According to AM05, Tl2WBr6 [Fm-3m] has a mean density of states in a window of roughly ±0.2 eV centred on E_F of 1.097 states/eV per atom.